Simulation summary

formula  space group  system  method  remark  result
TlSiTe3  P-31m  -  rVV10  without LO-TO splitting  top optical phonon 426 cm⁻¹
rhombohedral AuBaSrZn  R3m  -  GGA-PBEsol  -  lowest optical phonon at the zone centre (negative if imaginary) 54.78 cm⁻¹; resistivity from phonons at 300 K (in the basal plane) 39.17 μΩ cm; resistivity from phonons at 300 K (along c) 46.40 μΩ cm; electron-phonon coupling constant λ 0.453; electrons' mean free path at 300 K 5.263 nm
rhombohedral MoSe4W  R3m  -  GFN1-xTB (tight binding)  doubtful: it relaxed to a cell whose proportions differ from the given one's by over 8%  volume 19 Å³ per atom
tetragonal Cu2GeTe4Zn  I-42m  uniaxial strain ε = -1.5% along [110]  r2SCAN meta-GGA  -  volume 27 Å³ per atom
CaCdZn2S4  Amm2  -  MACE-MPA-0+D3(BJ) (machine-learned potential)  -  lowest optical phonon at the zone centre (negative if imaginary) 41.10 cm⁻¹
orthorhombic Mo4NbSi  Amm2  uniaxial strain ε = -1% along [001]  r2SCAN meta-GGA  -  density of states within about 0.2 eV of the Fermi level 0.785 states/eV per atom; energy relative to the unstrained cell 1.115 meV/atom; uniaxial stress, positive in tension -2.290 GPa
cubic Cr4MgMnSe8  F-43m  -  HSE06 hybrid DFT  -  volume 22 Å³ per atom
trigonal Pb2Se2SnTe  P-3m1  biaxially strained by +1.5% in the (10-10) plane  r2SCAN meta-GGA  without LO-TO splitting  top optical phonon 139 cm⁻¹
RhCu4  I4/mmm  -  r2SCAN meta-GGA  -  volume 12 Å³ per atom
monoclinic KLaRbTe4Y  P2/m  biaxially strained by -0.8% in the (001) plane  PET-OMat-S (machine-learned potential)  without LO-TO splitting  top optical phonon 158 cm⁻¹
InAl2PAs2  Imm2  -  DSH  -  theoretical smallest direct gap 2.420 eV
tetragonal AgAuSn4  P4/mmm  -  GAM  -  density of states within about 0.2 eV of the Fermi level 0.608 states/eV per atom